First-principles data

1. reaction 3 CoSi(s) + CoCp(CO)2(g) → 2 Co2Si(s) + SiO2(s) + 23/4 C(s) + 5/4 CH4(g): rev-vdW-DF2 (remark: this method missed its lab check, putting depositions too far uphill) ΔE_elec of reaction -7.04 eV, Gibbs reaction energy at 200 °C, all gases at 1 bar each -6.59 eV, Gibbs reaction energy at 300 °C, all gases at 1 bar each -6.50 eV, Gibbs reaction energy at 400 °C, all gases at 1 bar each -6.40 eV
2. bare m-HfO2(-111) surface, one impact of a neutral 25 eV Cl atom, incident at 90° to the surface plane, undeflected path 0.80 Å from O and 1.59 Å from Hf, respectively 1.2 and 1.2 Å beneath the highest host atom, depth positive below that atom, target temperature 0 K: r2SCAN molecular dynamics (remark: one trajectory, not a mean) slab kinetic energy at 31.2 fs 5.12 eV, slab kinetic energy at 40.4 fs 12.28 eV, slab kinetic energy at 90.2 fs 10.57 eV, slab kinetic energy at 116.6 fs 9.07 eV, slab kinetic energy at 140.2 fs 9.77 eV, slab kinetic energy at 203.8 fs 9.73 eV
3. SiOCH, modeled as methylated amorphous SiO2 with 2.8 Si-CH3 and 1.4 OH per nm², reaction O-H* + B2H6 → O-BH2* + BH3* + H2 (with further changes of bonds), simulation cell cross-section 1.45 nm²: ωB97M-V//r2SCAN+rVV10 (remark: not checked against measurements; one patch of a glass that a learned potential made; other bonds change too; the slab may have a lower form) reaction energy from the separated reactants to the adsorbed products 0.00 eV, reaction energy between isolated reactants and isolated products 0.19 eV, byproduct desorption energy, E_des 0.19 eV
4. missing oxygen atom in amorphous In-Zn oxide with an In-to-Zn atomic ratio of 5:1, N = 174 atoms, sample 1, E_F − E_CBM = 0, with respect to ½O2: r2SCAN (remark: a learned potential made the glass; not checked against measurements; the neutral vacancy may ionise in a larger cell) formation energy of the most favorable site in the 0 charge state 2.31 eV
5. a Si dangling bond (backed by two Si and one O) near the interface of HfSiO4 on Si(001), 0.6 Å into the Si from interface 2, the lower (001) face of Si against HfSiO4, total charge 0, reaction: Si• + H2O → Si-OH + H: r2SCAN + transition-state theory with a kT/h prefactor (remark: one path at one site in one model; the bonds that change differ from those named; the released atom ends up bonded, not free; the products have a lower arrangement; not checked against measurements) decadic logarithm of the ZPVE-corrected rate constant of the reverse reaction in s⁻¹ at 125 °C 4.8, decadic logarithm of the ZPVE-corrected rate constant of the reverse reaction in s⁻¹ at 400 °C 8.3
6. hydroxylated (0001) surface of α-Al2O3 with a bridging OH density of 15.3 nm⁻², reaction O-H* + Ir(acac)3 → O-Ir(acac)2* + Hacac (first ligand exchange), periodic surface cell, 1.37 nm²: HSE06-D3(BJ)//r2SCAN+rVV10 (remark: r2SCAN+rVV10 missed its lab check on barriers; a higher saddle may lie on the way) overall energy barrier including desorption (largest rise from any state to a later one) 2.89 eV
7. an isolated pair of neutral Sc and Sr atoms, lowest electronic state found, relative to the separate atoms: scalar-relativistic Hartree-Fock (remark: not checked against measurements) E_int at R = 1.2 Å 68.14 eV, E_int at R = 1.3 Å 48.13 eV, E_int at R = 1.4 Å 34.58 eV, E_int at R = 1.5 Å 25.12 eV, E_int at R = 1.6 Å 18.34 eV, E_int at R = 1.8 Å 10.11 eV
8. bare RuAl(110), surface Ru atom (bonded to 6 Al and 4 Ru, and to Cl of the adsorbate; level with the adsorbate-free surface's top heavy atom; one of 3 alike) beside reacted MoOCl4 (split into Cl3MoO (on Al and Ru) and Cl (on Al and Ru)), coverage 1.00 per nm²: RPBE ΔSCF on r2SCAN+rVV10 geometries (remark: its lab check passed, but had no case like this; other products may be lower) Ru 3d5/2 chemical shift referenced to the substrate's own Ru 3d5/2 line -0.05 eV